DFT results

At the r²SCAN level, tetragonal Ti2CoPdCu2Al2 (space group P-4m2) shows a logarithmic derivative of the magnetic moment with respect to volume of 1.44 and a bulk modulus of elasticity of 157 GPa.
At the r²SCAN level, trigonal ScIr2O6 (space group P-31m) shows a logarithmic derivative of the magnetic moment with respect to volume of 0.66 and a bulk modulus of elasticity of 182 GPa.
At the r²SCAN level, hexagonal Sc6PdTe2 (space group P-62m) shows a logarithmic derivative of the magnetic moment with respect to volume of 1.72 and a bulk modulus of elasticity of 77.7 GPa.
At the r²SCAN+U level, Sr3FeSb2O9 (space group C2/m) shows a logarithmic derivative of the magnetic moment with respect to volume of 0.13 and a bulk modulus of elasticity of 145 GPa.
According to r²SCAN+U, rhombohedral Sr4NiRe2O12 (space group R-3m) has a logarithmic derivative of the magnetic moment with respect to volume of -0.07 and a bulk modulus of elasticity of 123 GPa.
According to r²SCAN, rhombohedral LaMg2Ni9 (space group R-3m) has a logarithmic derivative of the magnetic moment with respect to volume of 1.44 and a bulk modulus of elasticity of 140 GPa.
At the r²SCAN level, tetragonal CaLa6Y (space group P4/mmm) shows a logarithmic derivative of the magnetic moment with respect to volume of 1.30 and a bulk modulus of elasticity of 23.9 GPa.
According to r²SCAN, Fe6NiPt5 (space group Immm) has a logarithmic derivative of the magnetic moment with respect to volume of 0.44 and a bulk modulus of elasticity of 211 GPa.
At the r²SCAN level, rhombohedral Sc4CoRh2Pd (space group R-3m) shows a logarithmic derivative of the magnetic moment with respect to volume of 1.72 and a bulk modulus of elasticity of 127 GPa.
At the r²SCAN level, tetragonal BaCrCuAs2 (space group I-4m2) shows a logarithmic derivative of the magnetic moment with respect to volume of 0.44 and a bulk modulus of elasticity of 58.6 GPa.
At the r²SCAN+U level, Ba3Mn2MoO9 (space group P-3m1) shows a logarithmic derivative of the magnetic moment with respect to volume of 0.33 and a bulk modulus of elasticity of 142 GPa.
At the r²SCAN level, tetragonal ScZr3In4 (space group P4/mmm) shows a logarithmic derivative of the magnetic moment with respect to volume of 1.04 and a bulk modulus of elasticity of 92.7 GPa.
According to r²SCAN, Ba2Cr3As2O2 (space group I4/mmm) has a logarithmic derivative of the magnetic moment with respect to volume of 0.36 and a bulk modulus of elasticity of 70.5 GPa.
At the r²SCAN level, Mn5Si3 (space group Cmmm) shows a logarithmic derivative of the magnetic moment with respect to volume of 1.97 and a bulk modulus of elasticity of 109 GPa.
According to r²SCAN, monoclinic Fe8Co2Ni (space group C2/m) has a logarithmic derivative of the magnetic moment with respect to volume of 0.44 and a bulk modulus of elasticity of 188 GPa.
According to r²SCAN+U, rhombohedral Sr2La3Co4FeO15 (space group R3m) has a logarithmic derivative of the magnetic moment with respect to volume of 0.81 and a bulk modulus of elasticity of 177 GPa.
According to r²SCAN, orthorhombic MnPd4Pt (space group Cmmm) has a logarithmic derivative of the magnetic moment with respect to volume of 0.49 and a bulk modulus of elasticity of 182 GPa.
According to r²SCAN, Mg6MnGa2 (space group Cm) has a logarithmic derivative of the magnetic moment with respect to volume of 0.55 and a bulk modulus of elasticity of 47.3 GPa.
According to r²SCAN, Ti2CoNi9 (space group P4/mmm) has a logarithmic derivative of the magnetic moment with respect to volume of 0.72 and a bulk modulus of elasticity of 212 GPa.
According to r²SCAN, tetragonal EuRhSi3 (space group I4mm) has a logarithmic derivative of the magnetic moment with respect to volume of 0.02 and a bulk modulus of elasticity of 113 GPa.
According to r²SCAN, tetragonal CrFe2Ir (space group I4/mmm) has a logarithmic derivative of the magnetic moment with respect to volume of 0.96 and a bulk modulus of elasticity of 174 GPa.
At the r²SCAN+U level, orthorhombic YFeO3 (space group Pnma) shows a logarithmic derivative of the magnetic moment with respect to volume of 0.12 and a bulk modulus of elasticity of 193 GPa.
At the r²SCAN level, Fe2Co4AlSi (space group R-3m) shows a logarithmic derivative of the magnetic moment with respect to volume of 0.30 and a bulk modulus of elasticity of 219 GPa.
According to r²SCAN, tetragonal TaMnRh6 (space group P4/mmm) has a logarithmic derivative of the magnetic moment with respect to volume of 0.67 and a bulk modulus of elasticity of 248 GPa.